DFT results

Task: estimate the PBEsol result for a Te-on-Se substitution in Pb$_{5}$SnS$_{5}$Se (space group No. 156) (1 in 4).
Answer: substitution energy E$_{sub}$ 0.49 eV